According to LDA, YSO [C2/m] (Cm order with 54% unlike pairs) has a computed band gap of 2.22 eV.

According to PET-OMat-S (machine-learned potential), Hf2Ir2Co2InPb [P-4m2] has a bulk modulus of 137 GPa.